ZrNbSi2 [P21/m, no. 11] by DFT (PBEsol) (remark: without LO-TO splitting) -> ω_max(Γ) 433 cm^-1
Ba2MgBi2 [Cmc21, no. 36] by DFT (PBEsol) (remark: without LO-TO splitting) -> ω_max(Γ) 217 cm^-1
Cd5SSe4 [R3m, no. 160] by HSE06 hybrid DFT (remark: without LO-TO splitting) -> ω_max(Γ) 277 cm^-1
MgYIr2Ga2 [P-3m1, no. 164], +2% (0001) biaxial strain by HSE06 hybrid DFT (remark: without LO-TO splitting) -> ω_max(Γ) 287 cm^-1
RbK3Zn2As2H2 [Pm, no. 6] by r2SCAN meta-GGA (remark: without LO-TO splitting) -> ω_max(Γ) 1313 cm^-1
Li2GeSe2Te [Imm2, no. 44], -1.5% (001) biaxial strain by DFT (PBEsol) (remark: without LO-TO splitting) -> ω_max(Γ) 375 cm^-1
K2MoCl4Br2 [I4/mmm] by PET-OMat-S (machine-learned potential) (remark: without LO-TO splitting) -> ω_max(Γ) 309 cm^-1
WPd3 [I4/mmm, no. 139], uniaxial strain ε = +1% along [110] by PET-OMAD-S (machine-learned potential) (remark: without LO-TO splitting) -> ω_max(Γ) 217 cm^-1
Zr2PtPd [Cmmm, no. 65] by PET-MAD-S 1.6 (machine-learned potential) (remark: without LO-TO splitting) -> ω_max(Γ) 215 cm^-1
ScTaO4 [C2/c, no. 15] by r2SCAN meta-GGA (remark: without LO-TO splitting) -> ω_max(Γ) 822 cm^-1
CsTiO6I [P312, no. 149], -2% (0001) biaxial strain by r2SCAN meta-GGA (remark: without LO-TO splitting) -> ω_max(Γ) 711 cm^-1
Au3InAl2 [P4/mmm, no. 123] by HSE06 hybrid DFT (remark: without LO-TO splitting) -> ω_max(Γ) 253 cm^-1
MgZnI2 [P63/mmc, no. 194] by vdW-DF3-opt2 (remark: without LO-TO splitting) -> ω_max(Γ) 285 cm^-1
SrMgPd2Zn2 [P-3m1, no. 164] by PET-OMat-S (machine-learned potential) (remark: without LO-TO splitting) -> ω_max(Γ) 226 cm^-1
AgBiF4 [P4/mmm, no. 123] by DFT (PBEsol) (remark: without LO-TO splitting) -> ω_max(Γ) 362 cm^-1
RbCsHg2As2 [P-3m1, no. 164] by DFT (PBEsol) (remark: without LO-TO splitting) -> ω_max(Γ) 151 cm^-1
AlNbMo4 [P-3m1] by r2SCAN meta-GGA (remark: without LO-TO splitting) -> ω_max(Γ) 380 cm^-1
BaHfN2 [P4/nmm, no. 129] by DFT (PBEsol) (remark: without LO-TO splitting) -> ω_max(Γ) 706 cm^-1
GeSe2 [R-3m] by HSE06+D3(BJ) (remark: doubtful: it relaxed to a cell whose proportions differ from the given one's by over 8%; without LO-TO splitting) -> ω_max(Γ) 313 cm^-1
BaAuGaSn2 [I4mm, no. 107] by DFT (PBEsol) (remark: without LO-TO splitting) -> ω_max(Γ) 194 cm^-1
L12 FePd3 [Pm-3m] by rev-vdW-DF2 (remark: without LO-TO splitting) -> ω_max(Γ) 218 cm^-1
La2Ga2O2Se3S [Pmc21, no. 26] by DFT (PBEsol) (remark: without LO-TO splitting) -> ω_max(Γ) 657 cm^-1
ZrCo3B [Pm-3m], on the lattice of ZrRh3B by GAM (remark: without LO-TO splitting) -> ω_max(Γ) 568 cm^-1
BaCoO2 [Cmcm, no. 63] by r2SCAN meta-GGA (remark: without LO-TO splitting) -> ω_max(Γ) 626 cm^-1